r2SCAN gives a-Al₀.₃₇Y₀.₃Si₀.₂₅La₀.₀₈O₁.₆₂₅ (remark: a learned potential made the glass) a dielectric constant κ (static) of 11.170.

r2SCAN gives a-Zr₀.₅₃La₀.₃₆Y₀.₁₁O₁.₇₆₅ (remark: a learned potential made the glass) a dielectric constant κ (static) of 24.543.

r2SCAN predicts that a-Ge₂₂Sb₁₈Se₆₀ (remark: a learned potential made the glass) has a dielectric constant κ (static) of 16.299.

r2SCAN gives non-crystalline La2O3/P2O5-doped SiO2 (3.2 mol% La2O3 and 2.6 mol% P2O5) (remark: a learned potential made the glass) a dielectric constant κ (static) of 4.707.